DFT results

O DB with three Hf back bonds near the amorphous HfO2/monolayer MoS2 interface, 1.4 Å into the amorphous HfO2 from interface 2, total charge 0, reaction: O-H + H′2 → O-H′ + HH′ by RPBE (remark: one path at one site in one model; not checked against measurements) → energy of the initial state relative to the neutral passivated site alone and H2 in the gas 0.87 eV, energy of the final state relative to the neutral passivated site alone and H2 in the gas 0.87 eV
a Ge dangling bond (backed by two Ge and one O) near the interface of HfO2 on Ge(001), 0.4 Å into the Ge from interface 2, the lower (001) face of Ge against HfO2, total charge 0, reaction: Ge-H + H′2 → Ge-H′ + HH′ by RPBE (remark: one path at one site in one model; an end point may not be fully relaxed; the path dips below its start; not checked against measurements) → energy of the initial state relative to the neutral passivated site alone and H2 in the gas 0.92 eV
Ga dangling bond with two As and one O back-bond near the Al2O3/Ga-terminated GaAs(001) interface, 0.8 Å into the GaAs from interface 1, the upper cation-terminated (001) face of GaAs against Al2O3, total charge 0, reaction: among the atoms of Ga-H + H′2, a step that breaks Al-H and H-H and forms Ga-H and H-H by HSE06 hybrid DFT (remark: one path at one site in one model; the start was held apart, and is no minimum; not checked against measurements) → energy of the initial state relative to the neutral passivated site alone and H2 in the gas 1.66 eV
Si dangling bond with mixed Ge/O/Si backbonding near the interface of a HfO2/SiO2 stack on Si0.5Ge0.5(001) pseudomorphic to Si, 0.4 Å into the Si0.5Ge0.5 from interface 4, the lower (001) face of Si0.5Ge0.5 against SiO2, total charge 0, reaction: Si-H + H′2 → Si-H′ + HH′ by HSE06 hybrid DFT (remark: one path at one site in one model; this method missed its lab check) → energy of the initial state relative to the neutral passivated site alone and H2 in the gas -0.10 eV, energy of the transition state relative to the neutral passivated site alone and H2 in the gas 2.21 eV